Computed values

r2SCAN meta-GGA run on KLaTi2O6 in I-42m, (100) surface, 10.9 Å film finished: E_vac − E_VBM = 6.41 eV
DFT (PBEsol) run on Hf2Ti2NbN5(010) slab in #44, 8.8 Å thick film finished: average nearest-neighbor distance = 2.121 Å, slab thickness d between the centres of the outermost atoms = 6.926 Å, minimum interatomic distance = 2.047 Å
PBE+D3(BJ) run on WSTe in #160, ultrathin sheet, 1L finished: cleavage energy = 0.67 J/m2
DFT (PBEsol) run on In2GaAlP4 in Cm, neutral P vacancy (site 7 of 8), 32-atom cell, from the pure elements (remark: doubtful) finished: energy of formation = 2.32 eV